Within HSE06 at r2SCAN's lattice, Si(N) in wurtzite gallium nitride (C3v-symmetric defect, net charge -1) is found to have an average Si–Ga bond length over 4 bonds to the defect Si of 2.197 Å.